Calculated properties

Within r2SCAN on r2SCAN+rVV10 geometries, a surface O atom (bonded to 2 Ta; 1.9 Å below the adsorbate-free surface's top heavy atom) beside the adsorbed product of the step O-H* + O-Ti(NMe2)3* → (O)2Ti(NMe2)2* + HNMe2 (earlier: Ti(NMe2)4 binds at O-H and loses NMe2 as HNMe2) on OH-terminated amorphous Ta2O5 (4.7 OH nm⁻²) (coverage 0.79 per nm²) (remark: one small patch, and a learned potential made the glass; the surface is metastable, as it has a lower form; the product may have lower forms) is found to have a net Bader charge of the oxygen atom in the ground state of -1.15 e and a net Bader charge of the core-ionized oxygen atom, core-hole charge included of -0.71 e.
Within HSE06, an Al vacancy near the SiO2/polar-Al0.25Ga0.75N interfaces (0.6 Å into the Al0.25Ga0.75N from interface 1, the metal face, (0001), of Al0.25Ga0.75N against SiO2, at a site bonded to 3 N + 1 O) (remark: one site in one model; shallow levels aren't counted; the defect moves or rebonds away from this site; includes a wider rearrangement of the stack) is found to have a stable charge state at the VBM of Al0.25Ga0.75N of 3 e and a stable charge state for the Fermi level at the Al0.25Ga0.75N conduction band minimum of -3 e.
Within DD-r2SCAN, C on Si's site next to interstitial Cl in diamond cubic Si (space group Fd-3m) (net spin 0 μB at charge +1 and 1 μB at charge 0) (remark: such values missed their lab check) is found to have a vertical optical ionization energy, electron to the conduction band, initial charge state 0 of 0.52 eV and a photon energy of vertical emission on hole capture at charge 0, if radiative of 0.63 eV.
a rearranged form of hydroxylated tetragonal SrTiO3(001), SrO-ended, with OH that bridge two Sr and lattice OH, after replacing 6.6 OH per nm² by Cl (1.21 nm² cell) was studied in r2SCAN+rVV10 (remark: a rebuilt layer, which a real surface needn't reach; from a provisional projection), where its initial mean ICOHP of intact Ti–O backbonds, surface Ti later bonded to 1 added Cl equals -4.65 eV and its avg. ICOHP (Ti–O back bonds, intact), after modification, surface Ti bound to 1 added Cl equals -5.02 eV.
The etch step *La + *OH + HF(g) → *La-F + H2O(g) (HF turning OH into H2O) on hydroxylated hexagonal La2O3(0001), with 10.0 OH per nm² (1.20 nm² cell) was studied in r2SCAN+rVV10 (remark: the surface has many forms, and lower ones may exist; the surface is metastable, as it has a lower form), where its ΔE_ZPE of adsorption into the pre-reaction state equals 0.05 eV and its ΔE_ZPE (separated reactants → separated products) equals 0.01 eV.
Within rev-vdW-DF2, an ordered monolayer of the alkene C6H12 (C-H* + R-CH=CH2 → C-CH2CH2R*, R = butyl) on H-passivated diamond(111) surface, with every outermost C atom capped by one H (3.65 molecules per nm², 1 per cell) (remark: this kind of calculation missed its lab check) is found to have a film thickness from the topmost atom of the uncoated substrate to the topmost atom of the monolayer, ignoring hydrogen of 6.1 Å.
Within B3LYP-D4/C-PCM, the second transition state in the aqueous cleavage of the Si-O bond of Si(OSiH3)2F-OSiH3 (a cluster model of SiO2) by water (helped by acetic acid) (3 further explicit waters, etchant at 1 mol/L, associative path; at this point: Si-O breaks and 2 H transfers) is found to have a Si–O_LG distance (LG: leaving group) of 1.802 Å and an imaginary frequency (absolute value) of 414 cm⁻¹.
Si-on-Hf substitutional defect near the amorphous HfO2/amorphous In3GaZn2O8 heterointerface (2.5 Å into the amorphous HfO2 from interface 1, at a site bonded to 8 O) was studied in r²SCAN (remark: one site in one model; involves a charge at which the stack's own anions bond to each other; not converged with the cell's size; the same calculation in HSE06 missed its lab check), where its spacing of the (q/q−1) and (q+1/q) charge transition levels, U_eff = ε(q/q−1) − ε(q+1/q), at q = +3 equals 0.23 eV, its spacing of the (q/q−1) and (q+1/q) charge transition levels, U_eff = ε(q/q−1) − ε(q+1/q), at q = +2 equals 0.61 eV and its spacing of the (q/q−1) and (q+1/q) charge transition levels, U_eff = ε(q/q−1) − ε(q+1/q), at q = +1 equals -0.09 eV.
Within RPBE//rev-vdW-DF2, the reaction Al(C2H5)(Cp)* → Al(C2H5)* + (Cp)* on Al/Cu-terminated η2-CuAl(001) (axes b < c < a) is found to have a barrier height from the adsorbed reactant to the transition state of 0.04 eV.
H2 adsorbed on Si-terminated PtSi(011) (axes b < a < c) precovered with 12.7 Pt per nm² (1.58 nm² cell) was studied in rev-vdW-DF2 (remark: the surface itself rearranges; the layer rearranges into a lower form than its reference; it may split as it lands; the layer is metastable), where its shortest interfacial H–Pt bond, adsorbate H to surface Pt equals 1.74 Å and its hydrogen–hydrogen bond length in the adsorbate equals 0.91 Å.
Vacancy-mediated migration of bismuth in titanium trialuminide (TiAl3) (space group I4/mmm, no. 139) (on Al's site, paired with a vacancy of Al) was studied in r²SCAN (remark: this method missed its lab check; an upper bound), where its E_a for diffusion at constant c_v equals 0.61 eV.
Within r²SCAN, an O atom (bonded to 2 In and 1 Ga; to 3 In and 1 Ga without the defect; 2.84 Å from the defect) at an O vacancy with one H 3.7 Å away (charge -1; as H on metal; the missing O was bonded to 2 In and 1 Ga; the metals nearest to the vacant site are In at 2.0 Å, In at 2.0 Å, In at 3.4 Å, In at 3.4 Å and In at 3.5 Å) in amorphous indium-gallium oxide (3:1 In:Ga) (remark: such values missed their lab check; a learned potential made the glass; metals trap two of the electrons, and in HSE06 such forms are almost never as stable as charge +1) is found to have a ¹⁷O quadrupole coupling constant (C_Q) of 4.61 MHz and an electric-field-gradient (EFG) asymmetry η of 0.86.
Within PBEsol, a defect pair of a hydrogen interstitial and magnesium at the boron position in h-boron nitride (at the measured lattice, charge +1, C1 but nearly Cs symmetry) is found to have a H–N bond length at the defect of 1.031 Å and a H···N distance from the defect H atom to the nearest acceptor it points toward of 2.172 Å.
An O atom (bonded to 1 In and 2 Ga; 2.85 Å from the defect) (the lower in coupling of 2 such) at an O vacancy holding two H (charge +2; as one H on metal and a hydroxyl; the missing O was bonded to 3 Ga; nearest metals Ga at 2.0 Å, Ga at 2.1 Å, Ga at 2.3 Å, Ga at 2.8 Å and Ga at 3.1 Å) in amorphous indium-gallium oxide (1:2 In:Ga) was studied in LAK on r2SCAN geometries (remark: such values missed their lab check; a learned potential made the glass), where its ¹⁷O quadrupole coupling constant (C_Q) equals 4.52 MHz.
Dissolved Ir in titanium monosilicide (TiSi) (space group Pnma, no. 62) (rich limits set by the pure elements or spontaneous vacancies, ignoring other compounds) was studied in r²SCAN (remark: not checked against measurements), where its equilibrium interstitial diffusion activation energy Q in the Ti-rich limit, measured from its lowest-energy site equals 5.68 eV and its equilibrium interstitial diffusion activation energy Q in the Si-rich limit, measured from its lowest-energy site equals 4.56 eV.
the aqueous-phase HF plus H3O⁺ step cleaving the Ge-Ge bond of GeH(OH)2-GeH3 (cluster representation of germanium) (3 further explicit waters, etchant at 1 mol/L, its parts already together, associative path) was studied in r2SCAN-D4/SMD//B3LYP-D4 (remark: this method missed its lab check; in ωB97M-V/SMD it lies below a neighboring minimum, so is no barrier from that side), where its ΔG(separated reactants → TS1) for Ge-F formation with 2 H transfers at 25 °C equals 56.4 kJ/mol.
Pd_{i} diffusion in ZB indium monophosphide (path: the lowest for long-range travel, charge 0) was studied in r²SCAN (remark: this method missed its lab check), where its E_m(ΔV/V_0 = -1.5%, hydrostatic strain) equals 0.589 eV, its E_m(ΔV/V_0 = +1.5%, hydrostatic strain) equals 0.582 eV, its minimum hopping barrier among orientations at ε_biaxial = -2% in the (001) plane equals 0.565 eV, its minimum hopping barrier among orientations at ε_biaxial = +2% in the (001) plane equals 0.556 eV, its diffusion barrier for the most favourable orientation under uniaxial [110] loading, strain -1% equals 0.565 eV and its diffusion barrier for the most favourable orientation under uniaxial [110] loading, strain +1% equals 0.564 eV.
Rh2Si (space group Pnma, no. 62) (Co2Si-type structure, axes b < a < c, in shear on (010) along [100], other stresses relaxed) was studied in RPBE, where its Cauchy shear stress at 15.8% shear strain equals 11.9 GPa and its Cauchy shear stress at 17.5% shear strain equals 11.4 GPa.
gaseous Se(SiMe3)F (name: fluoro(trimethylsilyl)selenium) was studied in G0W0@ωB97X-D3(BJ)//ωB97X-D3(BJ), where its IE of occupied level 1, numbered from the top with degenerate levels merged equals 8.9 eV, its IE of occupied level 2, numbered from the top with degenerate levels merged equals 10.4 eV, its IE of occupied level 3, numbered from the top with degenerate levels merged equals 11.6 eV, its IE of occupied level 4, numbered from the top with degenerate levels merged equals 13.9 eV, its IE of occupied level 5, numbered from the top with degenerate levels merged equals 14.2 eV and its IE of occupied level 6, numbered from the top with degenerate levels merged equals 14.3 eV.
Within r²SCAN, a Ge dangling bond, two Ge and one Si backbonds, near the SiO2/Si0.25Ge0.75(001) interface with relaxed Si0.25Ge0.75 (0.5 Å into the Si0.25Ge0.75 from interface 2, total charge 0, reaction: Ge-H + H′2 → Ge-H′ + HH′) (remark: one path at one site in one model; the same calculation in HSE06 missed its lab check) is found to have an activation energy of the forward reaction of 2.92 eV, an activation energy for the reverse reaction, E_a,r of 2.25 eV and a total-energy change from initial to final state of 0.67 eV.
H2O(ads) → OH(ads) + H(ads) on Mo(110) at a PF3 precoverage of 3.6 nm⁻² (1.12 nm² cell) was studied in optB88-vdW//rev-vdW-DF2 (remark: the same calculation in rev-vdW-DF2 missed its lab check on clean surfaces' barriers), where its barrier height from the adsorbed reactant to the transition state equals 0.49 eV, its reverse barrier height, E_b,rev, from products at infinite separation on the surface equals 1.71 eV and its transition-state energy relative to that on the clean surface, both referenced to the gas phase equals -0.29 eV.
Within r2SCAN+rVV10, the band of the symmetric Si-O stretch of OH bonded to Si (mixed with the Si-O stretch of OH bonded to Si; one mode per cell) on a-SiO2 (4.1 OH/nm²) (1.5 nm² cell) (remark: not checked against measurements; one small patch, and a learned potential made the glass) is found to have an absolute IR intensity A per cell (E-field perpendicular to the surface) of 31 km/mol.
The reaction H2O(g) → O(surface) + H2(g) on initially clean NiSi(010) (Pnma setting, b the shortest axis) after adsorption of 0.9 O/nm² (1.13 nm² cell) was studied in r2SCAN+rVV10 (remark: not checked against measurements; a rebuilt layer, which a real surface needn't reach; the starting surface has a lower form), where its mean energy of reaction for building up this coverage from zero equals -1.29 eV.
zinc blende GaN with Mg on 8.33% of the cation sites and Ge on 8.33% of the cation sites (stress-free, one quasi-random Ga40Mg4Ge4N48 cell) was studied in r2SCAN+rVV10 (remark: not checked against measurements), where its energy referenced to the wurtzite polymorph equals -0.8 meV per formula unit.
the reaction Si2H6* → 2 SiH3* on Rh(111) precovered with 2.5 Me-amd per nm² (1.57 nm² cell, Me-amd: N,N'-dimethylacetamidinate) was studied in harmonic transition-state theory on optB88-vdW//rev-vdW-DF2 (remark: the same calculation in rev-vdW-DF2 missed its lab check on clean surfaces' barriers; a bond is so stretched that an adsorbate may be little more than its pieces; the path may rise further; only an estimate, as no saddle converged; further bonds break past the saddle), where its log10 k_b (s⁻¹ per site, unit coverages) at 300 °C equals -22.5.
Within ωB97M-V//r2SCAN+rVV10, atomic N adsorbed on chlorinated α-Al2O3(0001), with 5.1 terminal Cl and 5.1 bridging OH per nm² (coverage 0.73 per nm², reacted: NHCl (with HCl from the surface, on Al)) (remark: not checked against measurements; other products may be lower) is found to have a reaction energy for chemisorption from the gas, with reaction at the surface (negative = exothermic) of -1.79 eV.
Al(iPr-amd)(CH3)2 adsorbed on Al-terminated NiAl(100) (iPr-amd: N,N'-diisopropylacetamidinate) was studied in optB88-vdW//rev-vdW-DF2 (remark: the same calculation in rev-vdW-DF2 missed its lab check on binding energies; some starts fell apart, so it may be short-lived), where its G_ads (harmonic), 10 Pa, 200 °C equals -0.61 eV, its G_ads (harmonic), 10 Pa, 300 °C equals -0.24 eV and its G_ads (harmonic), 10 Pa, 400 °C equals 0.12 eV.
Within HISS, a Si dangling bond (backed by three C) with N in place of the Si near the interface of SiO2 on the polar faces of 4H-SiC (model 3) (0.7 Å into the 4H-SiC from interface 1, the Si face, (0001), of 4H-SiC against SiO2) (remark: one site in one model; not checked against measurements) is found to have a passivation reaction energy (negative if exothermic) exchanging atoms with N2 molecules and Si (Fermi level at mid-gap of 4H-SiC) of 3.36 eV.
an As vacancy near the heterointerface of In0.5Ga0.5As grown pseudomorphically on InP(001) (0.8 Å into the In0.5Ga0.5As from interface 1, at a site bonded to 1 Ga + 3 In, Fermi level at the VBM of In0.5Ga0.5As, against grey As) was studied in HSE06 (remark: one site in one model; not converged with the cell's size; not checked against measurements), where its formation energy (q = -2) equals 4.55 eV and its formation energy (q = -3) equals 5.79 eV.
Within TASK, V_O + 2 H near the m-HfO2(001)/a-SiO2 interface (6.2 Å into the amorphous SiO2 from interface 1) (remark: one site in one model; shallow levels aren't counted; the passivant doesn't stay bonded at the defect; includes a wider rearrangement of the stack) is found to have a thermodynamically stable charge state at E_F = E_VBM of monoclinic HfO2 of 4 e and a lowest-energy charge state with E_F at the CBM of monoclinic HfO2 of 0.00 e.
A Ga atom (bonded to 5 O; 3.79 Å from the defect) at an O vacancy with one H 4.0 Å away (charge -1; as H on metal; the missing O was bonded to 2 Ga and 2 Zn; the metals nearest to the vacant site are Ga at 1.3 Å, Zn at 1.8 Å, Zn at 2.1 Å, Zn at 3.2 Å and Zn at 3.4 Å) in amorphous Ga-Zn oxide (Ga:Zn = 1:1) was studied in r²SCAN (remark: not checked against measurements; a learned potential made the glass; metals trap two of the electrons; without the cell's charged background, about 0.2 eV higher per unit of positive charge; with the core hole its sign may differ), where its Ga 1s binding energy shift in the initial-state approximation, relative to the Ga mean in the pristine film equals -0.49 eV and its Ga 1s binding energy shift without final-state effects, relative to the same atom in the absence of the defect equals -0.10 eV.
Within r2SCAN with semicore states, an O atom (bonded to 2 In and 2 Zn at 1.97 to 2.24 Å) in In-Ga-Zn oxide (amorphous, 5:1:6 metal atomic ratio) (defect-free, quenched sample 6) (remark: such values missed their lab check; a learned potential made the glass) is found to have a ¹⁷O quadrupole coupling constant (C_Q) of 1.89 MHz.